Calculated properties

- gaseous GaF3(C2H4), name: (ethylene)trifluorogallium: G0W0@ωB97X-D3(BJ)//ωB97X-D3(BJ) ionization energy of occupied level 1, counted from the highest, degenerate levels grouped 12.6 eV
- gaseous TiH3, name: titanium trihydride: G0W0@ωB97X-D3(BJ)//ωB97X-D3(BJ) (remark: not checked against measurements) ionization energy of occupied level 1, counted from the highest, degenerate levels grouped 9.1 eV, ionization energy of occupied level 2, counted from the highest, degenerate levels grouped 10.8 eV, ionization energy of occupied level 3, counted from the highest, degenerate levels grouped 10.8 eV, ionization energy of occupied level 4, counted from the highest, degenerate levels grouped 11.9 eV, ionization energy of occupied level 5, counted from the highest, degenerate levels grouped 12.0 eV
- gaseous W(CO)(N2), name: carbonyl(dinitrogen)tungsten: G0W0@ωB97X-D3(BJ)//ωB97X-D3(BJ) (remark: not checked against measurements; a ground state's spin is unsure) ionization energy of occupied level 1, counted from the highest, degenerate levels grouped 6.3 eV, ionization energy of occupied level 2, counted from the highest, degenerate levels grouped 7.4 eV, ionization energy of occupied level 3, counted from the highest, degenerate levels grouped 7.4 eV, ionization energy of occupied level 4, counted from the highest, degenerate levels grouped 8.0 eV, ionization energy of occupied level 5, counted from the highest, degenerate levels grouped 8.2 eV, ionization energy of occupied level 6, counted from the highest, degenerate levels grouped 14.2 eV
- gaseous BeI, name: beryllium monoiodide: G0W0@ωB97X-D3(BJ)//ωB97X-D3(BJ) (remark: not checked against measurements) ionization energy of occupied level 1, counted from the highest, degenerate levels grouped 8.5 eV, ionization energy of occupied level 2, counted from the highest, degenerate levels grouped 10.4 eV, ionization energy of occupied level 3, counted from the highest, degenerate levels grouped 12.2 eV, ionization energy of occupied level 4, counted from the highest, degenerate levels grouped 12.5 eV, ionization energy of occupied level 5, counted from the highest, degenerate levels grouped 21.3 eV